{"formula": "Rh₄NiCa₂Sb₃", "sg": "P4̄m2, no. 115", "xc": "r²SCAN", "C11 [GPa]": 143, "C12 [GPa]": 84.1, "C13 [GPa]": 110, "C33 [GPa]": 173, "C44 [GPa]": 34.7, "C66 [GPa]": 39.5}
{"formula": "GaInAg₄", "sg": "C2/m, no. 12", "xc": "r²SCAN", "⟨V_Bader⟩(Ag) [Å³]": 18.9, "⟨V_Bader⟩(In) [Å³]": 19.5, "⟨V_Bader⟩(Ga) [Å³]": 16.6}
{"formula": "Mn2TiSe6", "sg": "C2/m", "xc": "r²SCAN+rVV10", "Mn 3d orbital occupancy per atom": 5.3, "occupied Mn 3d band centre relative to EF [eV]": -3.85, "Ti 3d orbital occupancy per atom": 2.6, "occupied Ti 3d band centre relative to EF [eV]": -3.15, "Se 4p orbital occupancy per atom": 4.5, "occupied Se 4p band centre relative to EF [eV]": -3.31}
{"formula": "RuNi₃La₂", "sg": "R3̄m, no. 166", "xc": "r²SCAN", "perceptual lightness L*": 79, "a* value": 5, "b* value": -2, "CIELAB chroma C*": 5}
{"formula": "tetragonal dimolybdenum boride", "sg": "I4/mcm, no. 140", "xc": "r²SCAN", "B–B nearest-neighbor distance [Å]": 2.37, "shortest Mo–B bond length [Å]": 2.38}
{"formula": "Pd₁₅Fe₄V", "sg": "P4/mmm, no. 123", "xc": "r²SCAN", "Vzz at the V nucleus [×10²¹ V/m²]": -1.97, "quadrupole asymmetry parameter for vanadium": 0.00, "absolute value of the nuclear quadrupole coupling constant of vanadium [MHz]": 2.47, "highest-frequency V NQR line [MHz]": 0.530}
{"formula": "NbTaCu₆S₈", "sg": "P4̄m2, no. 115", "xc": "r²SCAN", "Cu 3d orbital occupancy per atom": 9.7, "band center ε_3d − E_VBM of occupied Cu states [eV]": -2.09, "Ta 5d orbital occupancy per atom": 4.0, "Nb 4d orbital occupancy per atom": 4.2, "S 3p orbital occupancy per atom": 4.6, "band center ε_3p − E_VBM of occupied S states [eV]": -3.53}
{"formula": "Ca₃Ge₂Si₂", "sg": "C2/m, no. 12", "xc": "r²SCAN", "C_abs/V of a small sphere in water (400–700 nm) [μm²/μm³]": 13, "C_abs/V of a small sphere in water (700–1350 nm) [μm²/μm³]": 6.5}
{"formula": "Zr₂O", "sg": "P3̄m1, no. 164", "xc": "HSE06", "calculated Eg [eV]": 0.0}
{"formula": "SrMn₃B₄O₁₂", "sg": "C2, no. 5", "xc": "r²SCAN+U shifted to the HSE06 gap", "n(0)": 2.45, "electronic contribution to the dielectric constant": 6.00, "n(589 nm)": 1.59, "long-wavelength birefringence": 0.420, "Δn at 589 nm": 1.245, "energy at which direct absorption first reaches 1 per micrometre [eV]": 1.30}
{"formula": "AlIn₃Sb₄", "sg": "I4̄2m, no. 121", "xc": "r²SCAN+rVV10 shifted to the HSE06 gap", "calculated offset of the absorption onset above the band gap [eV]": 0.09, "energy at which direct absorption first reaches 10 per micrometre [eV]": 1.99, "589 nm absorption coefficient due to k-conserving transitions [per μm]": 18, "ideal solar cell efficiency for a 0.5 μm thick absorber with direct absorption only [%]": 24.7}
{"formula": "LaSb5O12", "sg": "R-3m", "xc": "r²SCAN", "calculated Eg [eV]": 3.9}
{"formula": "DyNbO₄ (dysprosium niobate)", "sg": "I4₁/a, no. 88", "xc": "r²SCAN", "absolute value of the nuclear quadrupole coupling constant of oxygen [MHz]": 0.956, "highest-frequency O NQR line [MHz]": 0.285}
{"formula": "EuLiSb", "sg": "Pnma, no. 62", "xc": "r²SCAN+rVV10", "average Bader charge of Li [e]": 0.85, "average Bader charge of Eu [e]": 1.26, "average Bader charge of Sb [e]": -2.11}
{"formula": "AlYBa", "sg": "Cmcm, no. 63", "xc": "r²SCAN+rVV10", "magnetic moment per atom [μB per atom]": 0.0}
{"formula": "Al₃Au₄Mg₂", "sg": "Cmce, no. 64", "xc": "r²SCAN", "hyperbolic bandwidth [eV]": 0.00, "average interband dielectric loss factor ε″ over the 800–2500 nm band": 52}